Cd₃Sb₂O₈ (#12); r2SCAN; κL along a at 300 K (BTE, r2SCAN): 4.61 W m-1 K-1; lattice thermal conductivity along the b axis at 300 K (BTE, r2SCAN): 8.15 W m-1 K-1; lattice contribution to the c-axis thermal conductivity at 300 K from Boltzmann transport theory at the r2SCAN level: 6.84 W m-1 K-1; mean free path above which phonons carry half of the heat at 300 K (Boltzmann transport, r²SCAN): 41.3 nm; r2SCAN-BTE orientationally averaged lattice thermal conductivity at 300 K in the isotopically pure limit: 6.63 W m-1 K-1; fractional four-phonon contribution to the inverse lifetime of heat-carrying phonons at 300 K from Boltzmann transport theory at the r2SCAN level: 6.1 %